First-principles data

Within r²SCAN+rVV10, a free-standing (112) film of 8 cation layers cut from tetragonal (P42/nmc) HfO2 (indexed on a 3.6 × 3.6 × 5.2 Å cell, with 2 H2O taken up on each face per 36 Å² cell) (remark: not checked against measurements; it may have no barrier to the lower form; only metastable) is found to have a (d_1,2 − d_bulk)/d_bulk for cation planes numbered from the surface (mean over both sides of the slab) of -7.5 %, a (d_2,3 − d_bulk)/d_bulk for cation planes numbered from the surface (mean over both sides of the slab) of 3.5 %, a (d_3,4 − d_bulk)/d_bulk for cation planes numbered from the surface (mean over both sides of the slab) of -0.2 % and a (d_4,5 − d_bulk)/d_bulk for cation planes numbered from the surface (mean over both sides of the slab) of 0.1 %.
Within r²SCAN+rVV10, an isolated slab with 6 metal-atom layers built from bulk ferroelectric Pca21 ZrO2 in the (111) orientation (bulk P ∥ c, clean slab) (remark: this method missed its lab check) is found to have a Δd_1,2/d_bulk (cation layers counted from the positive-polarization face) of -0.6 %, a Δd_2,3/d_bulk (cation layers counted from the positive-polarization face) of 0.8 %, a Δd_3,4/d_bulk (cation layers counted from the positive-polarization face) of 0.7 %, a Δd_4,5/d_bulk (cation layers counted from the positive-polarization face) of 0.5 % and a Δd_5,6/d_bulk (cation layers counted from the positive-polarization face) of 0.1 %.
a free-standing (210) slab of antipolar orthorhombic (Pbca) Hf0.5Zr0.5O2 with 5 cation layers (orientation given in the axes of a 10.0 × 5.2 × 5.1 Å cell, Hf planes alternating with Zr planes, both faces clean) was studied in r²SCAN+rVV10 (remark: this method missed its lab check), where its Δd_1,2/d_bulk (cation layers counted from the higher-vacuum-level face) equals -10.2 %, its Δd_2,3/d_bulk (cation layers counted from the higher-vacuum-level face) equals 3.8 %, its Δd_3,4/d_bulk (cation layers counted from the higher-vacuum-level face) equals 5.8 % and its Δd_4,5/d_bulk (cation layers counted from the higher-vacuum-level face) equals -16.0 %.
an unsupported 7-cation-layer slab model of the rutile (P42/mnm) TiO2 (101) surface (pristine surface) was studied in r²SCAN+rVV10 (remark: this method missed its lab check), where its (d_1,2 − d_bulk)/d_bulk for cation planes numbered from the surface (mean over both sides of the slab) equals -5.1 %, its (d_2,3 − d_bulk)/d_bulk for cation planes numbered from the surface (mean over both sides of the slab) equals 2.8 % and its (d_3,4 − d_bulk)/d_bulk for cation planes numbered from the surface (mean over both sides of the slab) equals -0.9 %.